DFT results

r2SCAN+SOC gives electrons in CaAu2F12 (P-4m2) a thermoelectric power at 300 K and a carrier density of 1e+18 cm⁻³ of -585 μV K⁻¹, a thermoelectric power at 300 K and a carrier density of 1e+19 cm⁻³ of -389 μV K⁻¹, a thermoelectric power at 300 K and a carrier density of 1e+20 cm⁻³ of -209 μV K⁻¹ and a thermoelectric power at 300 K and a carrier density of 1e+21 cm⁻³ of -86 μV K⁻¹.
r2SCAN+SOC predicts that p-type conduction in Pt₂Li₅H₉ (No. 140) (remark: The undoped crystal's own electrons and holes change the coefficient by 10 μV/K or more up to 10¹⁹ per cm³ at 300 K, up to 10²⁰ at 600 K and up to 10²⁰ at 900 K, and the second set's often at heavier doping and lower temperature too. Those values, of which some even have their sign reversed, hang on the gap, and on giving electrons and holes the same relaxation time. r2SCAN usually makes a gap too narrow. HSE06 gives these bands a gap of 0.78 eV) has a thermoelectric power at 300 K and a carrier density of 1e+18 cm⁻³ of 16 μV K⁻¹, a thermoelectric power at 300 K and a carrier density of 1e+19 cm⁻³ of 348 μV K⁻¹, a thermoelectric power at 300 K and a carrier density of 1e+20 cm⁻³ of 176 μV K⁻¹ and a thermoelectric power at 300 K and a carrier density of 1e+21 cm⁻³ of 36 μV K⁻¹.
r2SCAN predicts that delafossite AlAgO₂ (No. 166) has a bandgap temperature coefficient dE_g/dT at 300 K of -0.34 meV/K, a band gap ZPR of -263 meV, an Eg(300 K) − Eg(static lattice) of -317 meV, a thermal shift of the energy gap on going from 0 to 300 K of -54 meV and an average electronic permittivity εel of 5.30.
r2SCAN predicts that LaRu2B2 (Fddd) has a resistivity at 300 K with current parallel to a of 92 micro-ohm cm, a ρb(300 K) of 48 micro-ohm cm and a resistivity ρc at T = 300 K of 47 micro-ohm cm.
HSE06+SOC predicts that p-type conduction in GaLa₃O₆ (No. 36) has a thermoelectric power at 900 K and a carrier density of 1e+18 cm⁻³ of 812 μV K⁻¹, a thermoelectric power at 900 K and a carrier density of 1e+19 cm⁻³ of 614 μV K⁻¹, a thermoelectric power at 900 K and a carrier density of 1e+20 cm⁻³ of 416 μV K⁻¹ and a thermoelectric power at 900 K and a carrier density of 1e+21 cm⁻³ of 221 μV K⁻¹.
HSE06+SOC predicts that holes in Zr3O3N2 (Cm) has a thermoelectric power at 300 K and a carrier density of 1e+18 cm⁻³ of 682 μV K⁻¹, a thermoelectric power at 300 K and a carrier density of 1e+19 cm⁻³ of 484 μV K⁻¹, a thermoelectric power at 300 K and a carrier density of 1e+20 cm⁻³ of 287 μV K⁻¹ and a thermoelectric power at 300 K and a carrier density of 1e+21 cm⁻³ of 96 μV K⁻¹.
r2SCAN predicts that wolframite-type WMgO₄ (No. 13) has a Mg-projected ⟨ωph⟩ of 303 cm^-1, a W-projected ⟨ωph⟩ of 197 cm^-1 and an O-projected ⟨ωph⟩ of 490 cm^-1.
r2SCAN predicts that β-ZnPrPO (No. 166) has a square root of the c-axis mean-square displacement (MSD) of Pr at 298 K of 0.071 angstrom, a √⟨u_⊥c²⟩ of Pr at 298 K of 0.068 angstrom, a square root of the c-axis mean-square displacement (MSD) of Zn at 298 K of 0.098 angstrom, a √⟨u_⊥c²⟩ of Zn at 298 K of 0.092 angstrom, a square root of the c-axis mean-square displacement (MSD) of P at 298 K of 0.078 angstrom and a √⟨u_⊥c²⟩ of P at 298 K of 0.078 angstrom.